β-gallium oxide in C2/m, monoclinic, complex formed by substitutional sulfur on the oxygen site and substitutional sulfur on the oxygen site, charge state +1, total spin 1/2, O sites with CN = 3 (avg. O–Ga 1.91 Å) and CN = 3 (avg. 1.91 Å), point group ≈ Ci by HSE (remark: this charge is never the stable one) → spin population summed over all Ga atoms 0.10 electrons, spin population summed over all O atoms 0.16 electrons, spin population summed over all S atoms 0.74 electrons
AlH(CH3) adsorbed on Al-terminated θ-CuAl2(001) precovered with 2.2 Me-amd per nm², 1.83 nm² cell, Me-amd: N,N'-dimethylacetamidinate by RPBE//rev-vdW-DF2 (remark: the same calculation in rev-vdW-DF2 missed its lab check on clean surfaces; the layer has a lower arrangement that the search missed) → E_f relative to Al(s) and CH4(g) 0.45 eV
Zr(NEtMe)4 adsorbed on a free monolayer of WS2, coverage 0.72 per nm², intact by r²SCAN+rVV10 (remark: not checked against measurements) → Ead (negative values indicate attraction to the surface) -0.87 eV
4H-SiC in P63mc, Si on C's site next to interstitial O, on the hexagonal site of C, net spin 0 μB at charge +2 and 1 μB at charge +1, in a metastable form at charge +1 by HSE (remark: one charge is never the lowest (negative U); such barriers missed their lab check, and real ones can be far lower) → Eb,p (classical, CC diagram, q = +1 before capture) 0.13 eV, Marcus barrier height for hole trapping at the defect with charge +1 0.11 eV
a single Zn adatom on bare α-Al2O3(0001) by transition-state theory on PBEsol with r²SCAN+rVV10's prefactor (remark: the same calculation in r2SCAN+rVV10 missed its lab check on barriers) → k_hop per path along the easiest direction (T = 25 °C) 2.7e+09 s⁻¹, k_hop per path along the easiest direction (T = 100 °C) 1.1e+10 s⁻¹, k_hop per path along the easiest direction (T = 250 °C) 5.7e+10 s⁻¹, k_hop per path along the easiest direction (T = 400 °C) 1.4e+11 s⁻¹
orthorhombic hafnium oxide in Pca21, orthorhombic, complex formed by substitutional nitrogen on the oxygen site and substitutional nitrogen on the oxygen site, charge +1, spin 1/2, on the O site with 3 Hf at a mean 2.10 Å and the O site with 3 Hf at a mean 2.10 Å, about C1 symmetry, nucleus: N with 1 N at 1.37 Å and 4 Hf at 2.17 to 2.90 Å, part of the defect, 1.37 Å from the atom with the most spin by r²SCAN on HSE06 geometries (remark: the electron may be partly the host's own) → spin-up minus spin-down electron count in the atom's Voronoi cell 0.277 electrons
the gas-phase ion-pair formation e⁻ + TaCl3(NMe2) → TaCl3⁻ + NMe2⁺ (rearranged) + e⁻ by r²SCAN-D4//ωB97X-D3(BJ) (remark: not checked against measurements; a ground state's spin is unsure) → reaction threshold energy from thermochemistry at 0 K 8.38 eV
rutile (titanium dioxide), substitutional nickel on the titanium site, μ_tot(q = +2) = 2 μB, μ_tot(q = +1) = 1 μB by HISS (remark: the same atoms are lower as another defect; the spin is unsure; one charge is never the lowest (negative U); depends on the cell's size; such values missed their lab check) → reorganization energy in charge state +2, from the optimized geometry of charge state +1 1.30 eV, Huang–Rhys factor on the q = +2 potential energy surface, starting from the q = +1 structure 34, 1D effective phonon energy ħΩ, charge +2, +2/+1 CCD 33 meV, reorganization energy in charge state +1, from the optimized geometry of charge state +2 1.18 eV, Huang–Rhys factor on the q = +1 potential energy surface, starting from the q = +2 structure 30, 1D effective phonon energy ħΩ, charge +1, +2/+1 CCD 34 meV
indium zinc oxide (amorphous, 1 In per 5 Zn), In atom (neighbours O at 2.07, 2.17, 2.23, 2.41 and 2.45 Å; H at 1.78 Å; nearest metal Zn at 2.98 Å; 1.78 Å from the defect) at interstitial H (charge -1; as H on metal; nearest metals In at 1.8 Å, Zn at 2.7 Å, In at 2.8 Å, Zn at 2.9 Å and Zn at 2.9 Å) by LAK on r²SCAN geometries (remark: such values missed their lab check, which had only other elements; a learned potential made the glass; usually not the lowest form at this charge; includes a lasting rearrangement of the glass) → ¹¹⁵In NMR quadrupolar coupling parameter C_Q -429 MHz, electric field gradient asymmetry parameter 0.28
HfSiO4 in I41/amd, Co on Hf's site, net spin 5 μB at charge 0 and 4 μB at charge -1 by HSE (remark: such energies were too low in their lab check) → vertical photoluminescence energy for electron capture at charge 0 5.09 eV, vertical photoionization energy for electron emission from charge state -1 7.20 eV, optical ionization energy (vertical) for hole detrapping from charge 0 2.16 eV
aqueous cleavage of the Si-N bond of the silicon oxynitride cluster model Si(OSiH3)2(NH2)-NHSiH3 by OH⁻ with N(CH3)4⁺, microsolvated by 3 additional H2O, c(preassociated etchant) = 1 mol/L, associative path by LC-ωPBE-D3(BJ)/SMD//B3LYP-D4 (remark: this method missed its lab check; probably overstates the barrier, as another protonated group would leave first; ωB97M-V's Si-N barriers are far below those from measured etch rates) → effective activation Gibbs energy at 25 °C (maximum rise above the lowest preceding minimum, reactants and off-path minima included) 49.1 kJ mol⁻¹, base-10 logarithm of the per-bond Eyring rate in s⁻¹ at 25 °C and a pre-associated etchant concentration of 1 mol L⁻¹ 4.2
P_1 on monolayer WSe2 by rev-vdW-DF2 (remark: the same calculation in r2SCAN+rVV10 missed its lab check on barriers; the search for paths was incomplete; a saddle lies slightly off the traced path; assumes that the spin changes freely along the path) → adatom migration barrier for hopping in the most favourable direction 0.287 eV
bare (100)-oriented copper surface, ordered monolayer of the sulfonic acid C4H10O3S (R-SO3H → RSO3* + ½ H2, R = butyl), grafting density 4.51 molecules/nm², 2 per simulation cell by rev-vdW-DF2 (remark: not checked against measurements) → energy of reaction per attached molecule starting from the unfunctionalised substrate and the gas (negative if downhill) -1.61 eV, grafting energy per unit area from the vapour onto the ungrafted surface (negative = favourable) -7.2 eV/nm², bare-substrate work function 4.81 eV
AlP:Si (F-43m, N_Si = 3.8×10²⁰ cm⁻³, 1.56% of Al sites), periodic arrangement of neutral dopant atoms, cell size and shape as in the undoped r2SCAN bulk by r²SCAN (remark: not checked against measurements) → average relative change in lattice parameter for an unconstrained cell -0.098 %, dopant-induced linear strain normalized to dopant density -2.59 Å^3, computed ΔEg from dopant-induced strain only -0.005 eV
H-terminated Si(111) (one H per surface Si atom), etch step (*Si)3Si(CH3) + HF(g) → (*Si)2SiF(CH3) + *SiH (HF breaking the Si-Si back bond), simulation cell of 1.15 nm² by RPBE//r²SCAN+rVV10 (remark: not checked against measurements) → pre-reaction adsorption energy (negative = favorable) -0.02 eV, product energy minus the sum of the isolated reactant energies 0.33 eV
gas-phase dissociation IrCp(NCMe) → Ir(NCMe) + Cp, NCMe: acetonitrile by PBE0-D3(BJ)//ωB97X-D3(BJ) (remark: not checked against measurements) → bond dissociation energy D_0 4.74 eV
interstitial H in amorphous In-Ga-Zn oxide (In:Ga:Zn = 1:1:4), 156-atom sample no. 4 by HSE06 + transition-state theory with r²SCAN prefactors (remark: a learned potential made the glass; the activation energy is too high, to judge by measurements) → Ea of defect diffusion in charge state +1, 100–400 °C 0.90 eV, log10 of the pre-exponential factor of the diffusion coefficient in cm²/s, q = +1, from 100 to 400 °C -2.1
O2 adsorbed on Ru(10-15) precovered with 0.6 cymene per nm², 1.69 nm² cell, cymene: p-cymene by rev-vdW-DF2 (remark: this method missed its lab check on clean surfaces; an adsorbed state may be short-lived; it may split as it lands; the search may have missed a lower arrangement of the layer) → adsorption energy, with more negative values meaning stronger binding -2.99 eV
hydroxylated bixbyite In2O3(111), with 3.4 bridging OH per nm², N atom (in C4H13N2OSn; bonded to 2 C and Sn, and to In of the surface) of the adsorbed product of the step O-Sn(NMe2)3* + H2O → O-Sn(NMe2)2(OH)* + HNMe2 (earlier: Sn(NMe2)4 binds at O-H and loses NMe2 as HNMe2), coverage 0.56 per nm² by PBEsol ΔSCF on r²SCAN+rVV10 geometries (remark: its lab check passed, but had no case like this; the product may have lower forms) → binding energy Eb of the nitrogen 1s level with respect to the vacuum level of the surface without adsorbates (calibrated to one measured line) 402.78 eV
trigonal Al3Ni2 in P-3m1, trigonal, V_Al–P complex, minimum-energy Al position, P coordination: 5 Ni + 6 Al by r²SCAN (remark: rough, from a coarse k-mesh) → V_rel -4.0 Å^3
SiO2(101) surface (α-cristobalite) bearing 4.9 OH/nm² as single silanols, reaction O-AlEt2* + O3 → O-AlEt(CH2CH2-OOOH)* (oxidant's insertion; following O-H* + AlEt3 → O-AlEt2* + C2H6; the grafted Al is bonded to one O and one OH of the surface), A = 1.63 nm² per surface cell by HSE06-D3(BJ)//r²SCAN+rVV10 (remark: not checked against measurements) → reaction energy with the separated reactants as the zero of energy, to the product -2.13 eV, reaction energy relative to the separated reactants, product at the best site found -2.57 eV
hexagonal tungsten carbide in P-6m2, hexagonal, solute K atoms, chemical potentials bounded by the elemental phases or spontaneous vacancy formation, competing compounds not considered by PBEsol on r²SCAN geometries (remark: the same calculation in r2SCAN missed its lab check; may not be converged with the cell's size; this route is in doubt) → activation energy for W-vacancy-mediated diffusion at equilibrium under W-rich conditions, referenced to the most stable site 8.78 eV, C-rich equilibrium activation enthalpy of diffusion via V_W, with its most stable site as the zero of energy 8.29 eV
arsenic dangling bond with two Ga back-bond neighbors near the interface between Al2O3 and As-terminated GaAs(001), 0.7 Å into the GaAs from interface 1, the upper As-terminated (001) face of GaAs against Al2O3, total charge 0, reaction: among the atoms of As• + NH3, a step that breaks As-As, Al-N and N-H and forms As-N, As-H and Al-N by r²SCAN+rVV10 (remark: one path at one site in one model; a more direct path may be much lower; not checked against measurements) → ΔETS vs. DB⁰ + NH3(g) 1.74 eV
beta-silicon nitride in P63/m, hexagonal, complex formed by substitutional magnesium on the silicon site and a hydrogen interstitial, μ_tot(q = -2) = 1 μB, μ_tot(q = -3) = 0 μB by r²SCAN (remark: one charge is never the lowest (negative U); it has rearranged away from the named sites; the pair isn't bound at some charges; one vibration describes it poorly; such values missed their lab check) → Huang–Rhys factor on the q = -2 potential energy surface, starting from the q = -3 structure 34, 1D effective phonon energy ħΩ, charge -2, -2/-3 CCD 50 meV, Huang–Rhys factor on the q = -3 potential energy surface, starting from the q = -2 structure 19, 1D effective phonon energy ħΩ, charge -3, -2/-3 CCD 96 meV
gas-phase ligand-exchange intermediate (reactants WOF4 + Ga(CH3)3, products WO(CH3)F3 + Ga(CH3)2F), singlet state, off-pathway, with both old and new bonds present by r²SCAN-D4//ωB97X-D3(BJ) (remark: not checked against measurements) → enthalpy change from the free reactants at 298 K -37.3 kJ mol⁻¹
gaseous RhCp(NMe3), name: (cyclopentadienyl)(trimethylamine)rhodium by binary-encounter-Bethe (BEB) theory on G0W0 levels//ωB97X-D3(BJ) (remark: not checked against measurements) → total electron-impact ionization cross section at the peak 34.2 Å², electron energy E_max at peak ionization cross section 70 eV
hexagonal tantalum disilicide in P6222, hexagonal, free-standing [10-10] nanowire (d = 0.97 nm), periodic Ta14Si28 cell of 42 atoms, current parallel to the wire, at 300 K by PBEsol + non-self-consistent spin-orbit coupling on rescaled r²SCAN geometries (remark: not checked against measurements; partly reconstructed from the ideal cut) → ballistic conductance G with a rigid -0.2 eV shift of the Fermi level 1.90 G₀, ballistic conductance G with a rigid -0.1 eV shift of the Fermi level 2.45 G₀, ballistic conductance G with a rigid +0.1 eV shift of the Fermi level 2.68 G₀, ballistic conductance G with a rigid +0.2 eV shift of the Fermi level 2.44 G₀
SiH4 adsorbed on the silicon-terminated (112) face of tetragonal WSi2 already covered with 16.9 fluorine atoms per square nanometer, in-plane cell area 1.24 nm² by rev-vdW-DF2 (remark: the surface itself rearranges; the layer has a lower arrangement that the search missed; may include a further rebuilding of the surface) → sum of net atomic Bader charges over the adsorbate 0.03 e, Δφ on adsorption -0.10 eV, harmonic ν_max of the adsorbate 2193 cm⁻¹
indium gallium oxide (amorphous, 2 In per 1 Ga), Ga atom (neighbours O at 1.94, 1.95, 1.98, 1.98 and 1.99 Å; H at 1.83 Å; nearest metal In at 2.86 Å; 1.83 Å from the defect) at an O vacancy holding one H (charge +1; as H on metal; the missing O was bonded to 2 In and 1 Ga; nearest metals In at 1.9 Å, Ga at 2.0 Å, In at 2.5 Å, In at 3.4 Å and In at 3.4 Å) by LAK on r²SCAN geometries (remark: such values missed their lab check; a learned potential made the glass) → C_Q(⁷¹Ga) -7.0 MHz, electric field gradient asymmetry parameter 0.60
rhombohedral Bi2Se3 in R-3m, interstitial Mg by r²SCAN+rVV10 → d_min(Mg–Se), q = +2 2.72 Å
layered hexagonal (held flat) AlN with Zn on 16.7% of the cation sites and Ti on 16.7% of the cation sites, clamped to the wurtzite phase's (0001) plane at -2% biaxial strain, one quasi-random Al32Zn8Ti8N48 cell by LDA (remark: not checked against measurements) → film energy relative to the wurtzite-type film 453.7 meV per formula unit
a-Al2O3/a-InGa3Zn2O8 interface with a nearby oxygen vacancy, 2.3 Å into the amorphous InGa3Zn2O8 from interface 2, total charge 0, reaction: the O vacancy + H2 → 2 H on its cations by RPBE (remark: one path at one site in one model; only one step of a longer route, starting from an intermediate; not checked against measurements) → ΔE‡ (forward) 0.56 eV, Ea,rev 1.20 eV, reaction energy (negative = exothermic) -0.64 eV